DFT results

With r²SCAN, we obtain for a (101̄0)-oriented surface of Co5 Ni1 [P6̄2m] (thickness t = 11.1 Å) an E_surf of 2.53 J/m2.

With HSE, we obtain for a tellurium dopant on a selenium site (site 1 of 2) in Sb1 Sc3 Se2 [C2/c] (1 of 12 replaced) a substitutional energy of 0.93 eV.